{"compound": "Zr2NbC3", "space_group": "P63/mmc", "system": "(20-21) surface", "method": "r2SCAN meta-GGA", "remark": "perhaps lowered by a distortion", "surface energy [J/m2]": 2.53}
{"compound": "trigonal Au2PdTe6", "space_group": "P-31m", "method": "r²SCAN+rVV10", "spin polarisation of the current, negative for the minority spin [%]": 0.00, "root-mean-square Fermi velocity [10⁵ m/s]": 8.64, "lowest plasma frequency of any direction [eV]": 5.93, "resistivity times mean free path [10⁻¹⁶ Ω m²]": 12.2, "resistivity times mean free path, along the best axis [10⁻¹⁶ Ω m²]": 10.7, "resistivity times mean free path, along the worst axis [10⁻¹⁶ Ω m²]": 13.0}
{"compound": "hexagonal Sc4SiB4S", "space_group": "P-6m2", "method": "r2SCAN meta-GGA", "formation energy [eV/atom]": -1.00}
{"compound": "cubic LaB12", "space_group": "Fm-3m", "method": "r2SCAN meta-GGA", "volume [Å³/atom]": 11.0}
{"compound": "tetragonal Al2SiSe", "space_group": "I-42d", "method": "Boltzmann equation in r²SCAN", "ratio of the best direction's lattice thermal conductivity to the worst's at 300 K by the Boltzmann equation in r2SCAN": 1.06, "lattice thermal conductivity in its worst direction at 300 K by the Boltzmann equation in r2SCAN [W/(m K)]": 17.46, "mean width of the phonons, as a share of their frequency, in r2SCAN at 300 K [%]": 0.8, "mean lattice thermal conductivity at 300 K by the Boltzmann equation in r2SCAN [W/(m K)]": 18.15}
{"compound": "cubic Sn2Na2O3", "space_group": "I213", "method": "r2SCAN meta-GGA", "formation energy [eV/atom]": -1.52}
{"compound": "triclinic Ti7AlLa4Ba4O21N3", "space_group": "P1", "method": "r2SCAN meta-GGA", "density [g/cm³]": 6.18, "energy above competing phases [meV/atom]": 15}
{"compound": "monoclinic InMg2AgSe4", "space_group": "Cm", "method": "derived from AMSET without the carriers' screening of phonons (r²SCAN's bands fitted to HSE06's, with spin-orbit coupling), and from the phonons' Boltzmann equation (r²SCAN+rVV10)", "peak figure of merit with electrons at 900 K for the lattice scaled from 300 K": 0.7}
{"compound": "triclinic Sc2LaBaTlSe2S4", "space_group": "P-1", "method": "r2SCAN meta-GGA", "bulk modulus [GPa]": 54}
{"compound": "K2Cu3S2Cl", "space_group": "R-3m", "method": "the Bethe-Salpeter equation (on r²SCAN's bands)", "binding energy of the lowest singlet exciton by the Bethe-Salpeter equation [eV]": 0.422, "height of the first bright exciton above the lowest singlet [meV]": 0.000, "separation of the lowest singlet from the first that isn't dark [meV]": 0.000, "total oscillator strength of the first bright exciton [per nm³]": 2.17, "best-polarised oscillator strength of the first bright exciton [per nm³]": 3.2, "height of the lowest singlet exciton above the lowest triplet [meV]": 32.9}
{"compound": "monoclinic DySb2AsSe5S", "space_group": "P21/m", "method": "r²SCAN+rVV10", "volume [Å³/atom]": 25.8}
{"compound": "cubic Re2Ta3TiC", "space_group": "Fd-3m", "method": "r2SCAN meta-GGA", "bulk modulus [GPa]": 277}
{"compound": "TlSe-type In0.5Ga0.5Te", "space_group": "I4/mcm", "method": "r2SCAN meta-GGA", "formation energy [eV/atom]": -0.36}
{"compound": "triclinic MoPr2B2O9", "space_group": "P-1", "method": "HSE06 hybrid DFT", "remark": "4f moments left out", "net magnetic moment [μB/atom]": 0.00}
{"compound": "Ni5Al6O14", "space_group": "Pmma", "method": "HSE06 hybrid DFT", "calculated least direct gap [eV]": 5.02}
{"compound": "Gd3LuGe4O14", "space_group": "R-3m", "system": "(20-25) surface", "method": "r2SCAN meta-GGA", "remark": "may be polar", "surface energy [J/m2]": 1.49}